{"compound": "HfZrNi2Ge2", "space_group": "Pmn21", "method": "SOGGA", "electronic density of states near the Fermi level (within about 0.4 eV) [states/eV per atom]": 0.449}
{"compound": "Fe5CoPt4", "space_group": "Pmmm", "system": "(110) surface, 8.6 Å film", "method": "DFT-PBEsol", "magnetization M [μ_B/atom]": 1.76}